DFT results

ZnIr2Ba [R3m, no. 160] was studied in DFT-r2SCAN, where its magnetization M equals 0.17 μ_B/atom. Within DFT-r2SCAN, GaMgCa2N [P4/mmm, no. 123] is found to have a magnetization M of 0.00 μ_B/atom.